Calculated properties

GGA-PBEsol gives a neutral W-site vacancy (V_W) in D022 Ni3W (cell size N_atoms = 36) a density of states within about 0.4 eV of the Fermi level of 0.643 states/eV per atom.

r²SCAN gives a Cd substitutional on Zn (Cd_Zn) (8-fold site) in Ca2Ga4SnZn3 in C222 (1 in every 9 substituted) a density of states within about 0.4 eV of the Fermi level of 0.232 states/eV per atom.

DFT-LDA gives a neutral N-site vacancy (V_N) (next to 1 Ga) in AsGa2In2N3 in R3m (cell size N_atoms = 32) a density of states within about 0.4 eV of the Fermi level of 0.131 states/eV per atom.

GGA-PBEsol predicts that SrCa2Ga2 in P4/mbm has a density of states within about 0.4 eV of the Fermi level of 0.815 states/eV per atom.